Computed values

CuCdGaS3 [Cm], (001) in-plane biaxial strain of -3% by GGA-PBEsol -> softest optical mode frequency at q = 0 (negative if unstable) 53.17 1/cm
ZnHgSTe [Pmm2] by Stillinger-Weber (force field) -> softest optical mode frequency at q = 0 (negative if unstable) 34.81 1/cm
ZnGaAlSeTe3 [P1], in the unit cell of ZnInAlSeTe3 by HSE -> softest optical mode frequency at q = 0 (negative if unstable) 63.78 1/cm
HfRuN [P4/nmm] by GGA-PBEsol -> softest optical mode frequency at q = 0 (negative if unstable) 118.7 1/cm